Simulation summary

transition-state theory on r2SCAN+rVV10 (no better than guessing on published processes) predicts that the initial uptake of RuO4 after the inhibitor butanal (100 Pa; a full layer wherever it stays) on bare Ru(0001) surface relative to amorphous SiO<sub>2</sub> with 4.1 OH nm⁻² (precursor partial pressure 10 Pa) (remark: this method missed its lab check on sticking probabilities; first steps on ideal surfaces, not a film's selectivity; one patch of a glass that a learned potential made; the limits are for a further step that takes 1 s or no time; the slab has a lower form; this approach missed its lab check on selectivity) has a log10 uptake-rate ratio, Ru(0001) over SiO<sub>2</sub>, at 150 °C (lower bound) of 11.3, a log10 uptake-rate ratio, Ru(0001) over SiO<sub>2</sub>, at 250 °C (lower bound) of 10.0, a log10 uptake-rate ratio, Ru(0001) over SiO<sub>2</sub>, at 350 °C (lower bound) of 8.9, an upper bound on log10 of the uptake-rate ratio, Ru(0001) to SiO<sub>2</sub>, at 150 °C of 23.4, an upper bound on log10 of the uptake-rate ratio, Ru(0001) to SiO<sub>2</sub>, at 250 °C of 22.0 and an upper bound on log10 of the uptake-rate ratio, Ru(0001) to SiO<sub>2</sub>, at 350 °C of 20.9.